Compound & System & Functional & Remark & H(298 K) − ΣH(free reactants, 298 K) [kJ mol⁻¹] \\
\hline
product complex of the gas-phase ligand exchange Nb((CH3)3CN)(N(CH3)2)3 + SiH(CH3)3 → NbH((CH3)3CN)(N(CH3)2)2 + Si(CH3)3(N(CH3)2) & calculated as a singlet & r2SCAN-D4//ωB97X-D3(BJ) & not checked against measurements & 8.0 \\
intermediate of the gas-phase silylation Ir(hfac)(CO)2 + Si2H6 → Ir(SiH3)(CO)2 + SiH3OC(CF3)(CHC(CF3)(O)) & singlet, whose only reacting bonds are the old Ir-O and the new Ir-Si; hfac: hexafluoroacetylacetonate & r2SCAN-D4//ωB97X-D3(BJ) & not checked against measurements & -66.6 \\
reactant complex of the gas-phase abstraction Rh(EtCp)(CO)2 + O → Rh(cyclo[C(CHCH3)CHCHCHCH])(CO)2 + OH & triplet spin state & PBE0-D3(BJ)//ωB97X-D3(BJ) & not checked against measurements & -59.4 \\
the reactant complex of the gas-phase oxidative addition Ru(CO)4 + H2S → RuH(SH)(CO)4 & singlet & PW6B95-D3(BJ)//ωB97X-D3(BJ) & not checked against measurements & -58.0 \\
reactant complex of the gas-phase ligand exchange WH2Cp2 + Al(N(CH3)2)3 → WH(N(CH3)2)Cp2 + AlH(N(CH3)2)2 & calculated as a singlet & PW6B95-D3(BJ)//ωB97X-D3(BJ) & not checked against measurements & -66.5 \\
gas-phase pre-insertion complex of MoBr$_4$ and SiF$_2$ leading to Mo(SiBrF$_2$)Br$_3$ & triplet spin state & PBE0-D3(BJ)//ωB97X-D3(BJ) & not checked against measurements & -23.3 \\
pre-reactive complex in the gas-phase reaction of ReCl$_5$ with CH$_3$CH(CH$_3$)OH forming Re(CH$_3$CH(CH$_3$)O)Cl$_4$ and HCl & triplet spin state & r2SCAN-D4//ωB97X-D3(BJ) (ωB97X-V for some structures) & not checked against measurements; strong spin-orbit coupling is left out & -82.0 \\
the reactant complex of the gas-phase reaction Ru(C2H5)Cp(CO)2 + Si(OH)3(Si(OH)3) → Ru(Si(OH)3)Cp(CO)2 + Si(OH)3(CH2CH3) & singlet; second reactant: a molecular model of an oxygen vacancy, which is an Si-Si bond; surface modeled: silica & ωB97M-V//ωB97X-D3(BJ) & not checked against measurements & -26.8 \\
reactant complex of the gas-phase abstraction Ni(Me-amd)2 + OH → Ni(CH3NC(CH3)NCH2)(Me-amd) + H2O & doublet; Me-amd: N,N'-dimethylacetamidinate & ωB97M-V//ωB97X-D3(BJ) & not checked against measurements & -151.8 \\
reactant-side minimum of the gas-phase protolysis Cu(acetylacetonate)2 + (CH3)2NNH2 → Cu(CH3N(CH3)NH)(acetylacetonate) + acetylacetone & doublet; Hacac: acetylacetone (enol), acac: acetylacetonate & PW6B95-D3(BJ)//ωB97X-D3(BJ) & not checked against measurements & -52.6 \\
entrance-channel complex of the gas-phase Ti(CH$_3$)Cl$_3$ + SiH$_3$N(CH$_3$)$_2$ → Ti(N(CH$_3$)$_2$)(CH$_3$)Cl$_2$ + SiH$_3$Cl exchange reaction & calculated as a singlet & ωB97M-V//ωB97X-D3(BJ) & not checked against measurements & -44.3 \\
pre-reactive complex in the gas-phase reaction of SnCl$_4$ with CH$_3$CH(CH$_3$)OH forming Sn(CH$_3$CH(CH$_3$)O)Cl$_3$ and HCl & calculated as a singlet & PBE0-D3(BJ)//ωB97X-D3(BJ) & not checked against measurements & -41.9 \\
the product complex of the gas-phase silylation HfI4 + Si2Cl6 → Hf(SiCl3)I3 + SiCl3I & singlet & r2SCAN-D4//ωB97X-D3(BJ) & not checked against measurements & 99.4 \\
reactant complex of the gas-phase reaction Mo(cyclo[CH2CHCHCHCHCHCH])(CO)2 + Si(OH)(CH3)(OSiH3)2 → MoH(cyclo[CH2CHCHCHCHCHCH])(OSi(CH3)(OSiH3)2)(CO)2 & singlet; second reactant: a molecular model of a silanol beside a methyl; surface modeled: a low-k organosilicate & ωB97M-V//ωB97X-D3(BJ) & not checked against measurements & -127.8 \\
the reactant complex of the gas-phase abstraction Si(OCH3)4 + O → Si(OCH2)(OCH3)3 + OH & triplet & PW6B95-D3(BJ)//ωB97X-D3(BJ) & not checked against measurements & -9.9 \\
product complex of the gas-phase reaction Ru(cyclo[CHCHCHCHN])(EtCp) + Si(OH)3(Si(OH)3) → Ru(Si(OH)3)(EtCp) + Si(OH)3(cyclo[NCHCHCHCH]) & singlet; second reactant: a molecular model of an oxygen vacancy, which is an Si-Si bond; surface modeled: silica & r2SCAN-D4//ωB97X-D3(BJ) & not checked against measurements & -98.3 \\
exit-channel complex of the gas-phase silylation Nb(N(CH$_3$)$_2$)5 + Si$_2$H$_6$ ⟶ Nb(N(CH$_3$)$_2$)4(SiH$_3$) + SiH$_3$N(CH$_3$)$_2$ & calculated as a singlet & PBE0-D3(BJ)//ωB97X-D3(BJ) & not checked against measurements & -10.9 \\
encounter complex for gas-phase conversion of MoHCl$_3$ and AlH$_3$ into MoH$_2$Cl$_2$ and AlH$_2$Cl by ligand exchange & triplet spin state & PW6B95-D3(BJ)//ωB97X-D3(BJ) & not checked against measurements & -98.7 \\
intermediate of the gas-phase ligand exchange PtH2(MeCp)(CH3) + AlH3 → PtH3(MeCp) + AlH2(CH3) & 2S+1 = 1, both reactant-side and product-side bonds present & PW6B95-D3(BJ)//ωB97X-D3(BJ) & not checked against measurements & -28.9 \\
the reactant complex of the gas-phase protolysis TiCl4 + CH3CH2OH → Ti(CH3CH2O)Cl3 + HCl & singlet & PBE0-D3(BJ)//ωB97X-D3(BJ) & not checked against measurements & -48.1 \\
the reactant complex of the gas-phase protolysis AlCl3 + CH3CH2OH → Al(CH3CH2O)Cl2 + HCl & singlet & PBE0-D3(BJ)//ωB97X-D3(BJ) & not checked against measurements & -134.8 \\
pre-reactive complex in the gas-phase reaction of Ga(C$_2$H$_5$)$_3$ with CH$_3$C(O)OH forming Ga(CH$_3$C(O)O)(C$_2$H$_5$)$_2$ and C$_2$H$_6$ & calculated as a singlet & PW6B95-D3(BJ)//ωB97X-D3(BJ) & not checked against measurements & -52.5 \\
the reactant complex of the gas-phase protolysis RuCl4 + (CH3)3CNH2 → Ru((CH3)3CNH)Cl3 + HCl & singlet & ωB97M-V//ωB97X-D3(BJ) & not checked against measurements; a ground state's spin is unsure; spin-contaminated & -104.7 \\
pre-reactive complex in the gas-phase reaction of TiBr$_4$ with CH$_3$C(O)OH forming Ti(CH$_3$C(O)O)Br$_3$ and HBr & calculated as a singlet & ωB97M-V//ωB97X-D3(BJ) & not checked against measurements & -45.1 \\
product complex of the gas-phase ligand exchange NiCl2 + Al(N(CH3)2)3 → Ni(N(CH3)2)Cl + Al(N(CH3)2)2Cl & triplet spin state & r2SCAN-D4//ωB97X-D3(BJ) (ωB97X-V for some structures) & not checked against measurements & -246.2 \\
intermediate of the gas-phase ligand exchange Zr(N(CH3)2)4 + BH3 → ZrH(N(CH3)2)3 + BH2N(CH3)2 & 2S+1 = 1, both reactant-side and product-side bonds present & r2SCAN-D4//ωB97X-D3(BJ) & not checked against measurements & -215.2 \\
product complex of the gas-phase ligand exchange Mo(CH2CHCH2)Cp(CO)2 + GeH4 → MoHCp(CO)2 + GeH3CH2CHCH2 & calculated as a singlet & ωB97M-V//ωB97X-D3(BJ) & not checked against measurements & 25.7 \\
exit-channel complex of the gas-phase Nb(C$_2$H$_5$)F$_4$ + Zn(C$_2$H$_5$)$_2$ → Nb(C$_2$H$_5$)$_2$F$_3$ + Zn(C$_2$H$_5$)F ligand exchange & calculated as a singlet & ωB97M-V//ωB97X-D3(BJ) & not checked against measurements & -45.6 \\
pre-reactive complex for the oxidative addition reaction IrCl(CO)$_2$ + HI → IrHClI(CO)$_2$ in the gas phase & calculated as a singlet & PW6B95-D3(BJ)//ωB97X-D3(BJ) & not checked against measurements & -69.7 \\
precomplex for the vapor-phase addition of WCl$_5$ to cyclic OSiH$_2$OSiH$_2$OSiH$_2$OSiH$_2$ forming W(OSiH$_2$OSiH$_2$OSiH$_2$OSiH$_2$Cl)Cl$_4$ & doublet; second reactant: a molecular model of a siloxane ring of four Si; surface modeled: silica & PBE0-D3(BJ)//ωB97X-D3(BJ) & not checked against measurements; strong spin-orbit coupling is left out & -44.3 \\
reactant complex of the gas-phase protolysis MoO2(acac)2 + CH3CH(CH3)OH → MoO2(CH3CH(CH3)O)(acac) + Hacac & singlet; Hacac: acetylacetone (enol), acac: acetylacetonate & PBE0-D3(BJ)//ωB97X-D3(BJ) & not checked against measurements & -39.9 \\
reactant complex of the gas-phase oxidative addition NbCp(CO)3 + SiH2Cl2 → Nb(SiH2Cl)CpCl(CO)3 & calculated as a singlet & PW6B95-D3(BJ)//ωB97X-D3(BJ) & not checked against measurements & -104.9 \\